Calculated properties

Within r2SCAN meta-GGA, TbFe2Zn20 (space group Fd-3m) is found to have a site moments without 4f moments (Tb) of -0.16 μB and a site moments without 4f moments (Fe) of 1.90 μB. Within r2SCAN meta-GGA, Pt6Ga8Al (space group R-3) is found to have a mean Bader basin volume (Pt) of 22.3 Å³, a mean Bader basin volume (Ga) of 13.1 Å³ and a mean Bader basin volume (Al) of 5.8 Å³. Within r²SCAN+rVV10 shifted to the HSE06 gap, CuGaTeSe (space group Cc) is found to have a theoretical onset above band gap of 0.11 eV, an onset of direct absorption at 10 per μm of 2.32 eV, a direct absorption at 589 nm of 6.2 per μm and an efficiency of an ideal solar cell 0.5 μm thick by direct absorption of 30.0 %. tetragonal MoMnRh6 (space group P4/mmm) was studied in r2SCAN meta-GGA, where its field gradient Vzz (Mo) equals -2.19 ×10²¹ V/m², its field gradient's asymmetry (Mo) equals 0.00, its quadrupole coupling size (Mo) equals 1.16 MHz, its highest NQR line (Mo) equals 0.349 MHz, its field gradient Vzz (Mn) equals -0.19 ×10²¹ V/m² and its field gradient's asymmetry (Mn) equals 0.00. Within r2SCAN meta-GGA, CaAlSiO4(OH) (space group P212121) is found to have a r2SCAN gap without the coupling of 6.31 eV. orthorhombic VPd4Cu (space group Pmmm) was studied in r2SCAN meta-GGA, where its bulk modulus equals 177 GPa. Ni14GaAl (space group P4/mmm) was studied in r2SCAN meta-GGA, where its elastic constant (C11) equals 367 GPa, its elastic constant (C12) equals 89.9 GPa, its elastic constant (C13) equals 169 GPa, its elastic constant (C33) equals 289 GPa, its elastic constant (C44) equals 136 GPa and its elastic constant (C66) equals 61.0 GPa. triclinic C16H14S2 (space group P-1) was studied in r²SCAN+rVV10, where its mean electron effective mass equals 1.30 m_e. Within r2SCAN meta-GGA, tetragonal V4Mo3Cr (space group P4/mmm) is found to have an absorption of a small sphere in water (400 to 700 nm) of 9.5 μm²/μm³ and an absorption of a small sphere in water (700 to 1350 nm) of 4.3 μm²/μm³. Within r2SCAN meta-GGA, rhombohedral Li2AgBiCl6 (space group R3) is found to have a hole mass (in the ab plane) of 4.2 m_e and a hole mass (along c) of 4.7 m_e. trigonal TlAsTeO6 (space group P312) was studied in r2SCAN meta-GGA, where its mean electron effective mass equals 0.41 m_e. tetragonal Hf4CoGa (space group I422) was studied in r2SCAN meta-GGA, where its site moments (Hf) equals -0.06 μB and its site moments (Co) equals 1.03 μB.